Calculated properties

- Na1 Pd3 Si2 in Imm2, structure optimized with r2SCAN, axes chosen so that b > a > c: PBEsol + Boltzmann transport with a constant relaxation time (remark: the same calculation in r2SCAN missed its lab check on Hall coefficients for a constant mean free path) ordinary R_H at 295 K (H ∥ a, low-field limit, negative if electron-like) -0.805 ×10⁻¹⁰ m³/C, normal Hall coefficient at 295 K (low field along b, negative for n-type conduction) -11.3 ×10⁻¹⁰ m³/C, 295 K low-field ordinary Hall coefficient (B along c, electrons negative, holes positive) -8.86 ×10⁻¹⁰ m³/C, ordinary Hall coefficient R_0 in the weak-field limit at 295 K, averaged over directions (negative for electron-like carriers) -6.98 ×10⁻¹⁰ m³/C
- Li2 Sr3 in P42/mnm, DFT-r2SCAN optimised crystal structure: PBEsol + Boltzmann transport with a constant mean free path (remark: the same calculation in r2SCAN missed its lab check; the structure isn't fully relaxed; the mean Hall coefficient's sign depends on the scattering that is assumed) ordinary R_H at 295 K (H ∥ a, low-field limit, negative if electron-like) 11.8 ×10⁻¹⁰ m³/C, 295 K low-field ordinary Hall coefficient (B along c, electrons negative, holes positive) -12.8 ×10⁻¹⁰ m³/C, ordinary Hall coefficient R_0 in the weak-field limit at 295 K, averaged over directions (negative for electron-like carriers) 3.58 ×10⁻¹⁰ m³/C
- Bi8 I3 Pt5 in C2/m, relaxed using the r2SCAN functional, b the shortest axis and a the longest: LAK + Boltzmann transport with a constant relaxation time (remark: the same calculation in r2SCAN missed its lab check on Hall coefficients for a constant mean free path; without dispersion, so weakly bound layers or chains may lie too far apart; so anisotropic that a polycrystal's value can lie far from the mean) ordinary Hall coefficient R_0 in the weak-field limit at 295 K, averaged over directions (negative for electron-like carriers) 10.4 ×10⁻¹⁰ m³/C
- CaCd2 in P63/mmc, r2SCAN structure: LAK + Boltzmann transport with a constant mean free path (remark: the same calculation in r2SCAN missed its lab check) ordinary R_H at 295 K (H ∥ a, low-field limit, negative if electron-like) 13.1 ×10⁻¹⁰ m³/C, 295 K low-field ordinary Hall coefficient (B along c, electrons negative, holes positive) 2.86 ×10⁻¹⁰ m³/C, ordinary Hall coefficient R_0 in the weak-field limit at 295 K, averaged over directions (negative for electron-like carriers) 9.66 ×10⁻¹⁰ m³/C
- Na1 S2 Sn1 in R-3m, DFT-r2SCAN optimised crystal structure: r2SCAN + spin-orbit coupling + Boltzmann transport with a constant relaxation time (remark: the same calculation in r2SCAN missed its lab check on Hall coefficients for a constant mean free path; the lattice has imaginary phonons at 295 K in one or more functionals; a component's sign depends on the scattering that is assumed; so anisotropic that a polycrystal's value can lie far from the mean) ordinary R_H at 295 K (H ∥ a, low-field limit, negative if electron-like) -3.30 ×10⁻¹⁰ m³/C, 295 K low-field ordinary Hall coefficient (B along c, electrons negative, holes positive) -6.47 ×10⁻¹⁰ m³/C, ordinary Hall coefficient R_0 in the weak-field limit at 295 K, averaged over directions (negative for electron-like carriers) -4.36 ×10⁻¹⁰ m³/C
- Lu1 Ni2 Si2 in I4/mmm, DFT-r2SCAN optimised crystal structure: LAK + Boltzmann transport with a constant relaxation time (remark: the same calculation in r2SCAN missed its lab check on Hall coefficients for a constant mean free path) ordinary R_H at 295 K (H ∥ a, low-field limit, negative if electron-like) 1.13 ×10⁻¹⁰ m³/C, 295 K low-field ordinary Hall coefficient (B along c, electrons negative, holes positive) -1.46 ×10⁻¹⁰ m³/C, ordinary Hall coefficient R_0 in the weak-field limit at 295 K, averaged over directions (negative for electron-like carriers) 0.267 ×10⁻¹⁰ m³/C
- Ge1 Rh1 in Pnma, crystal structure from r2SCAN, cell edges b, a, c in order of increasing length: LAK + Boltzmann transport with a constant relaxation time (remark: the same calculation in r2SCAN missed its lab check on Hall coefficients for a constant mean free path; a component's sign depends on the scattering that is assumed; so anisotropic that a polycrystal's value can lie far from the mean) ordinary R_H at 295 K (H ∥ a, low-field limit, negative if electron-like) 3.14 ×10⁻¹⁰ m³/C, normal Hall coefficient at 295 K (low field along b, negative for n-type conduction) -1.09 ×10⁻¹⁰ m³/C, 295 K low-field ordinary Hall coefficient (B along c, electrons negative, holes positive) 3.31 ×10⁻¹⁰ m³/C, ordinary Hall coefficient R_0 in the weak-field limit at 295 K, averaged over directions (negative for electron-like carriers) 1.79 ×10⁻¹⁰ m³/C
- La1 Ni1 Si1 in I41md, DFT-r2SCAN optimised crystal structure: r2SCAN + spin-orbit coupling + Boltzmann transport with a constant mean free path (remark: the same calculation in r2SCAN missed its lab check; a component's sign depends on the scattering that is assumed) ordinary R_H at 295 K (H ∥ a, low-field limit, negative if electron-like) 3.46 ×10⁻¹⁰ m³/C, 295 K low-field ordinary Hall coefficient (B along c, electrons negative, holes positive) -1.08 ×10⁻¹⁰ m³/C, ordinary Hall coefficient R_0 in the weak-field limit at 295 K, averaged over directions (negative for electron-like carriers) 1.95 ×10⁻¹⁰ m³/C
- L21 Ni2CuSb, DFT-r2SCAN optimised crystal structure: PBEsol + Boltzmann transport with a constant mean free path (remark: the same calculation in r2SCAN missed its lab check; the lattice has imaginary phonons at 295 K in one or more functionals) ordinary R_H (295 K, B → 0) 0.548 ×10⁻¹⁰ m³/C
- Rh5Ge3 in Pbam, r2SCAN structure, axes c < a < b: r2SCAN + spin-orbit coupling + Boltzmann transport with a constant relaxation time (remark: the same calculation in r2SCAN missed its lab check on Hall coefficients for a constant mean free path; a component's sign depends on the scattering that is assumed) ordinary R_H at 295 K (H ∥ a, low-field limit, negative if electron-like) 0.274 ×10⁻¹⁰ m³/C, normal Hall coefficient at 295 K (low field along b, negative for n-type conduction) 2.05 ×10⁻¹⁰ m³/C, 295 K low-field ordinary Hall coefficient (B along c, electrons negative, holes positive) -0.110 ×10⁻¹⁰ m³/C, ordinary Hall coefficient R_0 in the weak-field limit at 295 K, averaged over directions (negative for electron-like carriers) 0.738 ×10⁻¹⁰ m³/C
- Cu2 La1 Si2 in I4/mmm, DFT-r2SCAN optimised crystal structure: LAK + Boltzmann transport with a constant mean free path (remark: the same calculation in r2SCAN missed its lab check) ordinary R_H at 295 K (H ∥ a, low-field limit, negative if electron-like) 4.09 ×10⁻¹⁰ m³/C, 295 K low-field ordinary Hall coefficient (B along c, electrons negative, holes positive) 1.87 ×10⁻¹⁰ m³/C, ordinary Hall coefficient R_0 in the weak-field limit at 295 K, averaged over directions (negative for electron-like carriers) 3.35 ×10⁻¹⁰ m³/C
- NaTl-type LiZn, DFT-r2SCAN optimised crystal structure: HSE06 + Boltzmann transport with a constant relaxation time (remark: the same calculation in r2SCAN missed its lab check on Hall coefficients for a constant mean free path) ordinary R_H (295 K, B → 0) 0.827 ×10⁻¹⁰ m³/C